First-principles data

When Al-substituting Mn at the [001] symmetric tilt Σ5 (310) grain boundary in CsCl-type RuAl (solute on the Al site 2.0 Å away from the interface plane, boundary area of 0.84 nm² per solute atom) is calculated with r²SCAN (remark: not checked against measurements), the segregation energy from substitutional solution in the RuAl bulk (negative when the solute is bound) is 0.30 eV.